Calculated properties

Within HSE06 ΔSCF on r2SCAN+rVV10 geometries, a Si atom (in SiH2; bonded to 2 H, and to 2 O of the surface) of reacted SiH2I2 (split into SiH2 (on O) and 2 × I (on Ga)) on bare (010) face of beta-Ga$_{2}$O$_{3}$ (coverage 0.73 per nm²) (remark: not checked against measurements; the surface is metastable, as it has a lower form; other products may be lower) is found to have a core-level Si 2p3/2 binding-energy shift (relative to Si bonded to 2 H and 2 I in gaseous SiH2I2) of 0.03 eV. Within RPBE ΔSCF on r2SCAN+rVV10 geometries, a Si atom (bonded to 4 W of the surface) of reacted SiI4 (split into Si (on W) and 4 × I (on W)) on adsorbate-free W (110) facet (coverage 0.88 per nm²) (remark: not checked against measurements; other products may be lower) is found to have a core-level Si 2p3/2 binding-energy shift (relative to Si bonded to 4 I in gaseous SiI4, after adding the adsorbate-free surface's work function) of -5.66 eV. Within r2SCAN ΔSCF on r2SCAN+rVV10 geometries, a Si atom (in C6H18SbSi2Zn; bonded to 3 C and Sb; one of 2 alike) of the adsorbed product of the step O-ZnCl* + Sb(SiMe3)3 → O-Zn(Sb(SiMe3)2)* + SiMe3Cl (earlier: ZnCl2 binds at O-H and loses Cl as HCl) on α-cristobalite SiO$_{2}$(101) slab with single (Q3) silanols at a coverage of 4.9 nm⁻² (coverage 0.61 per nm²) (remark: not checked against measurements; the product may have lower forms; less sure, as electrons probably drifted into a level that the hole pulls down) is found to have a core-level Si 2p3/2 binding-energy shift (relative to Si bonded to 3 C and Sb in gaseous Sb(SiMe3)3) of 0.09 eV and a final-state (screening) part of the Si 2p3/2 shift (relative to Si bonded to 3 C and Sb in gaseous Sb(SiMe3)3) of -0.49 eV.